First-principles data

Task: estimate the r2SCAN+SOC result for Ba2MnB2O6 in C2/m, monoclinic (ferromagnetic order).
Answer: m_e* 1.52 m_0